At the r²SCAN level, a neutral interstitial oxygen atom (O_{i}) in trigonal TlMnAlF6 (space group P312) (supercell of 27 atoms) shows a total magnetic moment per cell of 13 Bohr magnetons and a max. atomic spin moment ms of 4.425 Bohr magnetons.